DFT results

When cubic thallium tantalum selenide in #217 is calculated with r²SCAN+rVV10, without spin-orbit coupling, over all directions, the electron effective mass is 0.80 electron masses.
We ran DFT-r2SCAN on monoclinic AgGaPd$_4$ in #12 and found that its shear modulus is 40 GPa and its Young's modulus is 111 GPa.